DFT results

When Mg<sub>4</sub>Pt<sub>7</sub>Ge<sub>6</sub> (Im-3m, no. 229) is calculated with r2SCAN, the mean Bader atomic volume of magnesium is 5.8 Å³, the mean Bader atomic volume of platinum is 22.0 Å³ and the mean Bader atomic volume of germanium is 16.6 Å³.
When Sr2AgAu3Ga4 (P-4m2) is calculated with r2SCAN, the mean Bader atomic volume of strontium is 19.0 Å³, the mean Bader atomic volume of silver is 22.2 Å³, the mean Bader atomic volume of gold is 27.8 Å³ and the mean Bader atomic volume of gallium is 17.6 Å³.
We ran r2SCAN+rVV10 on Cs<sub>2</sub>PtTe<sub>2</sub> (Immm, no. 71) and found that its mean Bader atomic volume of cesium is 38.5 Å³, its mean Bader atomic volume of platinum is 28.5 Å³ and its mean Bader atomic volume of tellurium is 40.9 Å³.
When Hf<sub>2</sub>CoNi (Fm-3m, no. 225) is calculated with r2SCAN, the mean Bader atomic volume of hafnium is 14.2 Å³, the mean Bader atomic volume of cobalt is 17.6 Å³ and the mean Bader atomic volume of nickel is 17.4 Å³.
We ran r2SCAN on ordered SrSn<sub>0.5</sub>Si<sub>0.5</sub> (Amm2, no. 38) and found that its mean Bader atomic volume of strontium is 22.1 Å³, its mean Bader atomic volume of tin is 42.4 Å³ and its mean Bader atomic volume of silicon is 38.9 Å³.
When Ca<sub>8</sub>AuSn<sub>2</sub> (C2/m, no. 12) is calculated with r2SCAN, the mean Bader atomic volume of calcium is 19.3 Å³, the mean Bader atomic volume of gold is 70.4 Å³ and the mean Bader atomic volume of tin is 63.9 Å³.
When LiMoO2(AsO4) (P21) is calculated with r2SCAN, the mean Bader atomic volume of lithium is 3.3 Å³, the mean Bader atomic volume of molybdenum is 9.0 Å³, the mean Bader atomic volume of arsenic is 7.5 Å³ and the mean Bader atomic volume of oxygen is 15.6 Å³.
When Ca<sub>8</sub>Pt<sub>2</sub>Au (Cm, no. 8) is calculated with r2SCAN, the mean Bader atomic volume of calcium is 20.1 Å³, the mean Bader atomic volume of platinum is 59.1 Å³ and the mean Bader atomic volume of gold is 57.5 Å³.
We ran r2SCAN on Y<sub>2</sub>ScP<sub>3</sub> (P-3m1, no. 164) and found that its mean Bader atomic volume of yttrium is 14.8 Å³, its mean Bader atomic volume of scandium is 10.9 Å³ and its mean Bader atomic volume of phosphorus is 29.6 Å³.
We ran r2SCAN on YPd<sub>3</sub>As<sub>2</sub> (P-3m1, no. 164) and found that its mean Bader atomic volume of yttrium is 15.1 Å³, its mean Bader atomic volume of palladium is 16.9 Å³ and its mean Bader atomic volume of arsenic is 19.6 Å³.
When PbNi(SO<sub>4</sub>)<sub>2</sub> (C2/m, no. 12) is calculated with r2SCAN+U, the mean Bader atomic volume of lead is 21.7 Å³, the mean Bader atomic volume of nickel is 8.7 Å³, the mean Bader atomic volume of sulfur is 3.5 Å³ and the mean Bader atomic volume of oxygen is 14.6 Å³.
We ran r2SCAN on Ca<sub>3</sub>Pt<sub>2</sub>Ga<sub>9</sub> (Immm, no. 71) and found that its mean Bader atomic volume of calcium is 13.6 Å³, its mean Bader atomic volume of platinum is 24.9 Å³ and its mean Bader atomic volume of gallium is 19.1 Å³.
We ran r2SCAN+rVV10 on C<sub>11</sub>H<sub>18</sub>CdO<sub>10</sub> (P-1, no. 2) and found that its mean Bader atomic volume of cadmium is 15.0 Å³, its mean Bader atomic volume of hydrogen is 4.3 Å³, its mean Bader atomic volume of carbon is 8.3 Å³ and its mean Bader atomic volume of oxygen is 16.4 Å³.
We ran r2SCAN+rVV10 on skutterudite Sn3Ir2Te3 (R-3) and found that its mean Bader atomic volume of tin is 22.6 Å³, its mean Bader atomic volume of iridium is 22.8 Å³ and its mean Bader atomic volume of tellurium is 30.1 Å³.
We ran r2SCAN on Ti6MnBi2 (P-62m) and found that its mean Bader atomic volume of titanium is 13.5 Å³, its mean Bader atomic volume of manganese is 23.2 Å³ and its mean Bader atomic volume of bismuth is 31.8 Å³.
When Mg<sub>2</sub>BeCl<sub>6</sub> (C2/c, no. 15) is calculated with r2SCAN+rVV10, the mean Bader atomic volume of magnesium is 6.1 Å³, the mean Bader atomic volume of beryllium is 1.8 Å³ and the mean Bader atomic volume of chlorine is 34.1 Å³.